formula & system & functional & remark & result \\
\hline
atomic O adsorbed on amorphous SiO2 with 2.1 OSiMe3 and 2.1 OH per nm² & coverage 0.69 per nm² & rev-vdW-DF2//r²SCAN+rVV10 & not checked against measurements; distant slab atoms move, so it may depend on the cell's size; one small patch, and a learned potential made the glass; the surface is metastable, as it has a lower form; at best metastable, as a reacted form is lower in r2SCAN+rVV10; a bond of the surface opens & adsorption energy (negative if bound) -2.20 eV; adsorption energy (against half a free O2 molecule) 0.88 eV \\
SiF$_4$ adsorbate on a bare m-HfO$_2$($\bar{1}$11) slab & molecularly adsorbed at 0.76 per nm² & r²SCAN+rVV10 & not checked against measurements; at best metastable, as a reacted form is lower in r2SCAN+rVV10 & adsorption energy (negative if bound) -2.07 eV \\
Mo(PhEt)2 adsorbed on Mo(110) precovered with 1.1 PhEt per nm² & 1.75 nm² cell, PhEt: ethylbenzene & rev-vdW-DF2 & this method missed its lab check on clean surfaces & adsorption energy (negative if bound) -1.79 eV; change in adsorption energy from the clean surface (positive if weaker) 0.41 eV \\
Ti(OMe)4 adsorbed on bare Si(100), with buckled dimers (p(2×2)) & molecularly adsorbed at 0.85 per nm² & HSE06-D3//r²SCAN+rVV10 & the same calculation in r2SCAN+rVV10 missed its lab check; counts from the monomer, though the vapour can be largely dimers & adsorption energy (negative if bound) -2.75 eV \\
MoOCl$_4$ on the Ru(0001) surface covered by one monolayer of H occupying fcc threefold hollows & molecularly adsorbed at 0.99 per nm² & vdW-DF2 & not checked against measurements & adsorption energy (negative if bound) -0.84 eV \\
propane adsorbed on hydroxylated α-Al2O3(0001), with 15.3 bridging OH per nm² & molecularly adsorbed at 0.73 per nm² & rev-vdW-DF2//r²SCAN+rVV10 & not checked against measurements & adsorption energy (negative if bound) -0.30 eV \\
SiBr$_3$I on the Mo/Si-terminated (110) surface of tetragonal MoSi$_2$ & - & r²SCAN+rVV10//rev-vdW-DF2 & the same calculation in rev-vdW-DF2 missed its lab check & adsorption energy (negative if bound) -2.60 eV; formation energy (against HBr(g), SiH4(g), HI(g) and H2(g)) -5.63 eV \\
adsorbed NH$_3$ on β-Si$_3$N$_4$(0001) terminated with 6.0 Cl plus 6.0 NH per nm² & molecularly adsorbed at 0.67 per nm² & rev-vdW-DF2//r²SCAN+rVV10 & not checked against measurements & adsorption energy (negative if bound) -0.16 eV \\
Ti(OMe)4 adsorbed on hydroxylated monoclinic ZrO2(-111), with 4.5 bridging OH per nm² & molecularly adsorbed at 0.75 per nm² & rev-vdW-DF2//r²SCAN+rVV10 & not checked against measurements; counts from the monomer, though the vapour can be largely dimers; a bond of the surface opens & adsorption energy (negative if bound) -3.01 eV \\